Calculated properties

compound & symmetry & system & method & maximum displacement of a host atom from its unrelaxed position [Å] \\
\hline
RbHg2InTe4 & I222 & neutral In interstitial, 32-atom cell & DFT (PBEsol) & 1.221 \\
IrIn2O6 & Pnnm & neutral F_{i} defect, 36 atoms per supercell & r2SCAN meta-GGA & 2.421 \\